- Ga2ZnSnN4 (Pm): HSEsol calculated band gap 1.45 eV
- AlAsO4 (Cmmm): r2SCAN meta-GGA mean electron effective mass 0.33 electron masses